## CaYSi2 in Amm2
TPSS results
density of states within about 0.2 eV of the Fermi level: 0.557 states/eV per atom
mean Fermi velocity: 3.478 10⁵ m/s

## ScPdSn in F-43m, on the lattice of ScNiSn
LDA results
density of states within about 0.2 eV of the Fermi level: 0.897 states/eV per atom
mean Fermi velocity: 3.396 10⁵ m/s